Simulation summary

compound & functional & remark & adatom-surface atom exchange rate per path at 25 °C [s⁻¹] & adatom-surface atom exchange rate per path at 100 °C [s⁻¹] & adatom-surface atom exchange rate per path at 250 °C [s⁻¹] & adatom-surface atom exchange rate per path at 400 °C [s⁻¹] \\
\hline
a single Ru adatom on Cu(100) under 3% of biaxial compression & transition-state theory on r2SCAN+rVV10 & not checked against measurements; the prefactor is assumed, and may be tenfold off & 0.00016 & 0.31 & 1800 & 210000 \\